DFT results

Crystal  Space group  Case  Functional  Mean outward shift of the defect site's first shell of neighbours [Å]  Largest shift of a host atom [Å]
MgPb3S4  C2/m  neutral Pb vacancy (site 3 of 3), 48-atom cell  DFT (PBEsol)  0.101  0.156